Calculated properties

compound  symmetry  system  theory  work function [eV]
Ba<sub>5</sub>Sr<sub>2</sub>Au<sub>2</sub>  #164  (11-20) surface plane, film thickness 4.5 Å  HSE06  2.38